DFT results

At the HSE level, gold in an interstitial position in zincblende gallium phosphide (most stable configuration on the diffusion path) (remark: a rival form or path lies close; not checked against measurements) shows a defect relaxation volume in charge state -1 at E_F = E_VBM of 23.1 Å3 and a relaxation volume for q = -1, E_F at the CBM of 26.3 Å3.

At the DD-r²SCAN level, Mo on In's site next to interstitial F in bixbyite In2O3 [Ia-3] (in its lowest form at each charge) (remark: not checked against measurements) shows a relaxation volume in charge state 0 of 1.4 Å3.